DFT results

- Mg diffusion along the Σ5 (210)[001] symmetric tilt grain boundary in fcc Cu: DFT (PBEsol) (remark: the same calculation in r2SCAN missed its lab check) energy of the substitutional Mg above the most stable state of Mg there 0.16 eV, energy of the pair of substitutional Mg and a vacancy on Cu sites above the most stable state of Mg there 0.00 eV, energy of the Mg interstitial or interstitialcy above the most stable state of Mg there 0.33 eV
- magnesium diffusion along the (101̄1)[12̄10] symmetric tilt grain boundary in hexagonal close-packed ruthenium: DFT (PBEsol) (remark: the same calculation in r2SCAN missed its lab check) energy of the substitutional Mg above the most stable state of Mg there 0.00 eV, energy of the pair of substitutional Mg and a vacancy on Ru sites above the most stable state of Mg there 1.68 eV